With B3LYP-D4/C-PCM with no outer waters, we obtain for [Ga(C3H5NO2S)(H2O)3]⁺ in aqueous solution (octahedral, singlet, ligand bound by 1 amine N, 1 carboxyl O and 1 thiol S; ligand, in any protonation state: L-cysteinate) a r(Ga–O_carboxyl) of 2.013 Å, a bond distance between the gallium centre and the ligand's amine N atom of 2.085 Å, a bond length from Ga to the ligand's thiol S of 2.316 Å, a shortest Ga–OH2 bond length of 2.059 Å and a longest Ga–O(aqua) distance of 2.075 Å.

Calculations on aqueous [Ga(C4H4O4)(H2O)5]⁺ (octahedral, singlet, ligand bound by 1 carboxyl O; ligand, in any protonation state: succinate) with B3LYP-D4/C-PCM with no outer waters yield a r(Ga–O_carboxyl) of 1.936 Å, a shortest Ga–OH2 bond length of 1.991 Å and a longest Ga–O(aqua) distance of 2.027 Å.

With B3LYP-D4/C-PCM with no outer waters, we obtain for the dication [Ga(C3H3O4)(H2O)5]²⁺ in water (octahedral, singlet, ligand bound by 1 carboxyl O, protonated at carboxyl O; ligand, in any protonation state: malonate) a r(Ga–O_carboxyl) of 1.931 Å, a shortest Ga–OH2 bond length of 1.996 Å and a longest Ga–O(aqua) distance of 2.017 Å.